First-principles data

| formula | case | theory | remark | quadrupole interaction constant C_Q of the ⁷¹Ga nucleus [MHz] |
|---|---|---|---|---|
| a-InGaZnO$_4$ obtained at a quenching rate of 270 K ps⁻¹ | Ga atom (bonded to 4 O at 1.84 to 1.87 Å) (the lower in coupling of 2 such), quenched structure 2, no defects | r²SCAN with semicore states | such values missed their lab check; a learned potential made the glass | -10.5 |